Task: estimate the r2SCAN+rVV10//rev-vdW-DF2 result for the reaction RuO(C2H5)F3* → RuO(C2H4)F3* + H* on Ru(0001) (remark: this method puts whole depositions too far uphill).
Answer: ΔE of reaction with adsorbates at infinite separation -0.25 eV

Task: estimate the RPBE//r2SCAN+rVV10 result for the reaction Mo(CO)6 → Mo(CO)5* + CO* on Mo(110)-(2×1)-O (0.5 ML, threefold hollow sites) (supercell area of 1.12 nm²) (remark: not checked against measurements).
Answer: reaction energy from the separated reactants to the adsorbed products 1.53 eV